Calculated properties

When an O atom (bonded to 2 In, 1 Ga and 1 Zn; 3.29 Å from the defect) at interstitial H (charge -1; as a hydroxyl; nearest metals Zn at 2.5 Å, In at 2.7 Å, Ga at 2.9 Å, In at 3.0 Å and In at 3.0 Å) in a-InGaZnO<sub>4</sub> model prepared by cooling at 270 K/ps is calculated with r²SCAN (remark: such values missed their lab check; a learned potential made the glass; it may ionize in a larger cell; metals trap two of the electrons, and in HSE06 such forms are almost never as stable as charge +1), the NQCC C_Q for ¹⁷O is -2.55 MHz and the η (EFG) is 0.32. We ran scalar-relativistic r²SCAN on an isolated system of one neutral boron atom and one neutral bromine atom (lowest-lying state found, rV(r)/(Z_1Z_2) in atomic units) (remark: not checked against measurements) and found that its screening function Φ(R = 1.5 Å) is -0.00124 and its screening function Φ(R = 1.6 Å) is -0.00219. When the reaction [C2H5O]* + HfCl4 → Cl* + [C2H5O]HfCl3 at a full inhibitor layer of ethanol (bound by EtOH → C2H5O* + ½ H2; 5.4 per nm²), less one molecule per cell, on bare Co(0001) (1.47 nm² cell) is calculated with r²SCAN+rVV10 (remark: the reference layer relaxed to a lower form), the d(Hf–O) of the reacting pair at the TS is 3.27 angstrom, the d(Hf–Cl) of the reacting pair at the TS is 2.57 angstrom, the d(Cl–Co) of the reacting pair at the TS is 2.43 angstrom and the d(O–Co) of the reacting pair at the TS is 2.08 angstrom. When the reaction Ru(C6H6)(chd)* → Ru(chd)* + C6H6* on Ru(0001) precovered with 10.1 H per nm² (1.59 nm² cell, chd: 1,3-cyclohexadiene) is calculated with harmonic transition-state theory on r²SCAN+rVV10//rev-vdW-DF2 (remark: the same calculation in rev-vdW-DF2 missed its lab check on clean surfaces' barriers; the search may have missed a lower arrangement of the layer; the path may rise further; only an estimate, as no saddle converged; may be too fast, as any rise to the separated fragments isn't counted), the log10(k<sub>f</sub>/s⁻¹) at 200 °C is 3.9, the log10(k<sub>f</sub>/s⁻¹) at 300 °C is 5.3 and the log10(k<sub>f</sub>/s⁻¹) at 400 °C is 6.2. We ran r²SCAN+rVV10 on the etch step (*O)3SiF + HBr(g) → (*O)2SiBrF + *OH (HBr breaking the Si-O back bond) on a-SiO<sub>2</sub> (4.1 OH/nm²) (Si site with initial bond lengths Si-F 1.56 Å and Si-O 1.61, 1.62, 1.63 Å, breaking the 1.63 Å bond, 1.45 nm² cell) (remark: one patch of a glass that a learned potential made; one site of one small amorphous model; the surface is metastable, as it has a lower form) and found that its Si-Br distance at the transition state (a bond that the reaction forms) is 2.36 Å, its O-H distance at the transition state (a bond that the reaction forms) is 0.97 Å, its bromine–hydrogen separation in the transition state for the bond that breaks is 2.37 angstrom and its silicon–oxygen separation in the transition state for the bond that breaks is 2.09 angstrom. We ran BEEF-vdW on rescaled rev-vdW-DF2 geometries on Si/Ti-terminated Ti<sub>5</sub>Si<sub>3</sub>(0001) with one Ti atom 1.1 Å below the surface replaced by Al (remark: the same calculation in rev-vdW-DF2 missed its lab check on pure metals) and found that its Al_Ti defect formation energy with chemical potentials from solid Al and solid Ti is 1.06 eV. When Mo on C's site in 4H-SiC (P63mc) (on the 2b site with 4 Si neighbours at a mean 1.88 Å) is calculated with HSE06, the shortest Mo–Si separation, defect charge 0 is 2.19 angstrom, the Mo displacement from the ideal lattice site, charge state 0 is 1.10 angstrom, the shortest Mo–Si separation, defect charge -1 is 2.23 angstrom and the Mo displacement from the ideal lattice site, charge state -1 is 1.11 angstrom. When one Al atom on defect-free freestanding single-layer 1T-HfSe<sub>2</sub> is calculated with RPBE on r²SCAN+rVV10 geometries (remark: not checked against measurements; may not be converged), the trans-sheet penetration energy barrier measured from the as-landed position is 2.52 eV.